First-principles data

crystal & symmetry & functional & result \\
\hline
CdInSnBr5 & C2/c & r²SCAN+rVV10 & field gradient Vzz (Cd) -4.26 ×10²¹ V/m²; field gradient's asymmetry (Cd) 0.09; field gradient Vzz (In) 6.46 ×10²¹ V/m²; field gradient's asymmetry (In) 0.24; quadrupole coupling size (In) 121 MHz; highest NQR line (In) 20.0 MHz \\
Ba2ScNbS6 & R-3m & DFT-r2SCAN & energy above hull 45 meV/atom; cohesive energy 5.14 eV/atom; density 4.09 g/cm³ \\